## rhombohedral Sc4MgAgAl2 (R-3m, No. 166)
DFT (r2SCAN) results
Sc 3d partial density of states at the Fermi level per eV per Sc atom: 1.17
Ag 4d partial density of states at the Fermi level per eV per Ag atom: 0.14
Al 3p partial density of states at the Fermi level per eV per Al atom: 0.097

## monoclinic AgPdSe4 (P2/m, No. 10)
DFT (r2SCAN) results
Ag 4d partial density of states at the Fermi level per eV per Ag atom: 0.20
Pd 4d partial density of states at the Fermi level per eV per Pd atom: 0.44
Se 4p partial density of states at the Fermi level per eV per Se atom: 0.45